First-principles data

We ran r2SCAN on La2MgZrO6 (P21/m) and found that its calculated minimum direct band gap is 4.35 eV.
We ran r2SCAN+rVV10 on InNbS2 (P-6m2) and found that its D_calc is 5.53 g/cm3, its energy relative to competing phases is -39 meV atom⁻¹, its E_coh is 4.95 eV/atom and its electronic density of states at the Fermi level N(EF) is 0.35 per eV per atom.
As measured, MgTiO3 (geikielite, rhombohedral, R-3) has a formation enthalpy of -1573 kJ/mol, or -3.2601 eV/atom (298 K). When LiNbO3-type magnesium metatitanate (R3c, No. 161) is calculated with r2SCAN, the heat of formation is -3.22 eV/atom.
We ran rev-vdW-DF2 on BiGeI (R-3m) and found that its heat of formation is -0.04 eV/atom.